{"compound": "AgAl4", "space_group": "C2/m", "method": "vdW-DF-cx", "volume per atom [Å³ per atom]": 17}
{"compound": "D019 Fe3Ga", "space_group": "P63/mmc", "method": "r²SCAN+SOC", "net magnetic moment μ [μB per atom]": 1.8}
{"compound": "YFI2", "space_group": "P63/mmc", "system": "-3% biaxial strain in the (11-20) plane", "method": "r²SCAN+D3(BJ)", "remark": "without LO-TO splitting", "highest-frequency Γ mode without LO–TO splitting [1/cm]": 320}
{"compound": "CoIr7", "space_group": "Fm-3m", "method": "PET-OMat-S (machine-learned potential)", "bulk modulus [GPa]": 293}
{"compound": "ordered Sn0.5Ge0.5", "space_group": "P-6m2", "system": "+0.75% uniaxial strain along [0001]", "method": "LDA", "volume per atom [Å³ per atom]": 27}
{"compound": "AuAl", "space_group": "P6/mmm", "expt.": "AuAl (monoclinic B31, P21/m): band gap = 0 eV (metallic, no gap)", "method": "optB86b-vdW", "theoretical bandgap [eV]": 0.0}
{"compound": "Sc3Zr2TiCo6", "space_group": "Cmmm", "system": "-1.2% biaxial strain in the (001) plane", "method": "r²SCAN", "remark": "doubtful", "density of states N(E) averaged over approximately E_F ± 0.4 eV [states/eV per atom]": 0.409, "spin polarization ratio near the Fermi energy [%]": 49.31, "maximum local spin moment [μ_B]": 1.251, "total energy per atom referenced to zero strain [meV atom⁻¹]": 3.603, "mean in-plane stress (negative in compression) [GPa]": -3.223}
{"compound": "In4GaPAs4", "space_group": "Imm2", "method": "r²SCAN+SOC", "volume per atom [Å³ per atom]": 27}
{"compound": "HfSn2S6", "space_group": "R-3", "system": "at 2 GPa", "method": "LDA", "theoretical minimum direct band gap [eV]": 0.734}
{"compound": "Na6TePo2", "space_group": "Immm", "method": "LC-ωPBE", "theoretical bandgap [eV]": 6.4}
{"compound": "SiSSe", "space_group": "Ima2", "system": "+2% biaxial strain in the (010) plane, other dimensions held", "method": "HSE06+D3", "average distance from each atom to its closest neighbor [Å]": 2.186, "minimum first-shell distance around Se [Å]": 2.276, "maximum first-shell bond length around selenium [Å]": 2.276}
{"compound": "LaNi2Ga2", "space_group": "I4/mmm", "method": "GGA-PBEsol", "remark": "doubtful: the cell is unstable against strain in DFT", "C11 [GPa]": 153.9, "C12 [GPa]": 70.13, "C13 [GPa]": 87.08, "C33 [GPa]": 116.6, "C44 [GPa]": -44.11}